Simulation summary

* cubic rhodium (Fm-3m, no. 225), [210] tensile deformation with full transverse and shear relaxation: r2SCAN meta-GGA length of the most stretched Rh–Rh bond at 10% tensile strain 2.934 Å, length of the most stretched Rh–Rh bond at 11.2% tensile strain 2.972 Å, length of the most stretched Rh–Rh bond at 12.5% tensile strain 3.011 Å